Simulation summary

## pyrite-type TiO2 (space group Pa-3, no. 205)
DFT (PBE) results
minimum optical phonon frequency ω_min at the Γ point (imaginary modes negative): -258.0 cm⁻¹

## antifluorite Cu2Te, under 3 GPa
DFT (PBE) results
minimum optical phonon frequency ω_min at the Γ point (imaginary modes negative): 103.8 cm⁻¹

## NiAs-type IrSn
PW91 results
minimum optical phonon frequency ω_min at the Γ point (imaginary modes negative): 99.02 cm⁻¹

## Ga3AlN4 (space group P3m1), +3% biaxial strain in the (0001) plane, other dimensions held
DFT (r2SCAN) results
minimum optical phonon frequency ω_min at the Γ point (imaginary modes negative): 112.9 cm⁻¹